| Crystal | Symmetry | System | Functional | Calculated E_g (direct) [eV] |
|---|---|---|---|---|
| SnF₄ | I4/mmm | 2D form, 1L | DFT (LDA) | 4.366 |
| Hf2S3O | P21 | - | HSE06@PBE | 2.586 |